Simulation summary

compound  symmetry  system  experimental value  functional  remark  result
hcp Sr  P63/mmc  -  a = 4.32, c = 7.06 Å (β (hcp), high-temperature phase), density 2.55 g/cm³ (hcp, 521 K, X-ray)  DFT (r2SCAN)  -  lattice parameter along the a axis 4.287 Å; length of lattice vector c 7.168 Å; ρ 2.551 g/cm3; mean nearest-neighbour distance 4.287 Å; closest atom–atom distance 4.287 Å
Cu1 Ga3 La1  I4mm, tetragonal  V_La^0 center, 25-atom cell  -  DFT (r2SCAN)  -  density of states N(E) averaged over approximately E_F ± 0.4 eV 0.359 states/eV per atom
Au2 Ge2 Mg1 Ti1  R3m, rhombohedral  (11-20) surface, 6.4 Å film  -  DFT (PBEsol)  -  conduction band minimum below the vacuum level 4.44 eV
diamond-cubic Ge  -  (001) surface, 4.3 Å film, hydrogen-capped  -  DFT (r2SCAN)  -  slab thickness between the outermost non-H nuclei 2.745 Å; d_min (non-H atoms only) 2.431 Å
HfZrO4  Pmmn  (010) surface, 7.2 Å film  -  RPBE  -  computed energy gap 3.64 eV
alpha-SnO  P4/nmm  -  formation enthalpy -286 kJ/mol (tetragonal)  MACE-MPA-0 (machine-learned potential)  doubtful: it includes the strain energy of another functional's geometry  enthalpy of formation -1.39 eV/atom
chalcopyrite MgGeP2  -  (110) surface, 8.2 Å film  -  HSE06@PBE  -  conduction band minimum below the vacuum level 4.07 eV
Co1 Cu2  Fm-3m, cubic  (311) surface, 6.6 Å film  -  DFT (PBEsol)  -  specific surface energy -0.34 J/m2
As1 Ga3 Sb2  P3m1, trigonal  Cd_Ga center (next to 1 As and 3 Sb), 1 in 12  -  DFT (PBE)  -  substitutional energy 0.73 eV
Cd1 Mg2 O3 S1 Zn1  Pm, monoclinic  -  -  DFT-LDA  -  electron effective mass m* 0.22 m_e
C  R-3m, rhombohedral  sheet, 1 layer  -  vdW-DF-cx  -  energy of cleavage 0.72 J/m2
InAlPSb  P3m1  (11-20) surface, 8.5 Å film  -  PBE+D3(BJ)  -  conduction band minimum below the vacuum level 3.93 eV
MgCdZn2O4  P3m1  (11-20) surface, 6.6 Å film  -  DFT (PBEsol)  -  mean nearest-neighbour distance 1.937 Å; slab thickness d between the centres of the outermost atoms 5.526 Å; closest atom–atom distance 1.853 Å
ordered Sn0.75Si0.25O2  C2/m, monoclinic  V_Sn^0 center (site 1 of 2), 36-atom cell, from the pure elements  -  MACE-MPA-0 (machine-learned potential)  -  E_f 10.02 eV
Bi1 In1 Li1 Sb7 Te14  Pm, monoclinic  -  -  PBE+D3(BJ)  -  enthalpy of formation -0.21 eV/atom
ordered In0.5Ga0.5Se  -  V_Se^0 center (next to 1 Ga and 2 In) in a sheet, 48-atom cell  -  DFT (r2SCAN)  -  thickness t measured between outermost atomic centres 3.775 Å; mean outward displacement of first-shell atoms from the defect site -0.104 Å; largest displacement of a host atom 0.520 Å
ordered LiTa0.5Nb0.5O3  R3, rhombohedral  Mn_Li center (site 1 of 2), 1 in 8  -  SCAN  doubtful: the moment doesn't fit the electron count, so bands are partly filled on this k-mesh  net spin magnetisation per cell 5.259 μ_B; maximum spin magnetic moment on a single atom 4.464 μ_B
Mo2 Nb1 W2  I4mm, tetragonal  -  -  DFT (PBE)  -  density of states N(E) averaged over approximately E_F ± 0.4 eV 0.456 states/eV per atom
As2 Ni1 Te2 Zn1  Pmn21, orthorhombic  -  -  DFT-LDA  -  V/N 24.0 Å³ per atom
beta-LiPb  -  -  formation enthalpy -61.2 kJ/mol (β-brass type, 298 K)  DFT (PBEsol)  doubtful: it includes the strain energy of another functional's geometry  enthalpy of formation -0.30 eV/atom
ordered Sn0.25Ge0.125Si0.625  R3m, rhombohedral  -  -  DFT (PBE)  -  density of states N(E) averaged over approximately E_F ± 0.4 eV 0.051 states/eV per atom
O3 Pb4 S1  Pm, monoclinic  -  -  DFT-LDA  doubtful: it includes the strain energy of another functional's geometry  enthalpy of formation -0.96 eV/atom
HfN  P63/mmc  (10-10) surface, 8.2 Å film  -  MS2  -  density of states N(E) averaged over approximately E_F ± 0.2 eV 0.343 states/eV per atom
Al1 Sb1  F-43m, cubic  Al_i^0 center, 54-atom cell, Sb-rich  -  SevenNet-0 (machine-learned potential)  -  E_f 1.71 eV
C2 Hf1 Ta1  R-3m, rhombohedral  (10-10) surface, 4.6 Å film  -  DFT (PBE)  -  density of states N(E) averaged over approximately E_F ± 0.2 eV 0.575 states/eV per atom
Fe2 Sc1 Ta1  Fm-3m, cubic  (110) surface, 8.6 Å film  -  LDA (VWN)  doubtful  density of states N(E) averaged over approximately E_F ± 0.2 eV 1.111 states/eV per atom
Fe6GaBi  P-6m2  neutral Fe vacancy (site 2 of 2), 24-atom cell  -  DFT (PBEsol)  -  mean outward displacement of first-shell atoms from the defect site -0.010 Å; largest displacement of a host atom 0.295 Å
Be1 S2 Se1 Zn2  Imm2, orthorhombic  -  -  DFT (r2SCAN)  -  enthalpy of formation -0.99 eV/atom
Co1 Ru1 Si4  C2/m, monoclinic  -  -  DFT (PBEsol)  -  V/N 13.4 Å³ per atom
tausonite (SrTiO3)  -  Cd_Sr center, 1 in 8  -  DFT (PBE)  -  lattice parameter along the a axis 3.930 Å; average nearest-neighbor distance at the 12-coordinate dopant site 2.774 Å; volume change per atom -0.556 %
TaNbC  P3m1  -  -  DFT (PBEsol)  -  K_0 254 GPa
brezinaite (Cr3S4)  -  -  -  DFT (PBEsol)  -  net spin moment 1.35 Bohr magnetons per atom